Mg at an W site in a-WSi2, mean over sites
functional: PBEsol on r2SCAN geometries
remark: not checked against measurements; a learned potential made the glass; only 2 sites gave a value; sites were chosen for an easy hop of the host's atom
vacancy-mechanism activation energy referenced to W self-diffusion, ΔEm − Eb with Eb positive for attraction: -1.95 eV